crystal, system, theory, remark, result
interfacial Ge dangling bond (Si₂Ge back-bonds) at SiO2 on unstrained Si0.5Ge0.5(001), "1.4 Å into the Si0.5Ge0.5 from interface 1, total charge +1, reaction: Ge-H → bare Ge + H in a nearby bond", HISS, one path at one site in one model; the same calculation in HSE06 missed its lab check, energy of the transition state relative to the final state 0.64 eV
O vacancy near the interface of an amorphous Al2O3 layer on a WSe2 monolayer, "1.7 Å into the amorphous Al2O3 from interface 1, total charge +2, reaction: H in the O vacancy + H on a nearby anion → the vacancy + H2", HISS, "one path at one site in one model; the vacancy has moved by the end; may include a change elsewhere in the stack; a higher saddle may be missing; more than one step, with one saddle converged; not checked against measurements", energy of the transition state relative to the final state 2.26 eV
α-cristobalite SiO2(101) surface with 4.9 single silanol groups/nm², "reaction O-SiH2(NEt2)* + N2H4 → O-SiH2(NHNH2)* + HNEt2 (co-reactant's ligand exchange; following O-H* + SiH2(NEt2)2 → O-SiH2(NEt2)* + HNEt2; the grafted Si is bonded to one O of the surface), calculated in a cell of 1.63 square nanometers", HSE06-D3(BJ)//r²SCAN+rVV10, r2SCAN+rVV10 missed its lab check on barriers; a higher saddle may lie on the way; the by-product is still bonded, ΔE‡_rev (adsorbed products → TS) 0.06 eV
oxygen vacancy near the a-HfO2/a-SiO2 interface (model 2), "1.2 Å into the amorphous SiO2 from interface 1, total charge 0, reaction: Si-Si + H2 → Si-H + H-Si", HISS, one path at one site in one model; an end point may not be fully relaxed; may include a change elsewhere in the stack; the path dips below its end; the products have a lower arrangement; not checked against measurements, energy of the transition state relative to the final state 2.21 eV; energy of the final state relative to the initial state 0.41 eV